Simulation summary

compound & symmetry & theory & lowest zone-center optical phonon frequency (negative if imaginary) [1/cm] \\
\hline
FeCoNi$_{2}$ & No. 25 & DFT (PBE) & 122.3 \\
NbSi$_{2}$C$_{3}$ & No. 156 & DFT (PBEsol) & 73.56 \\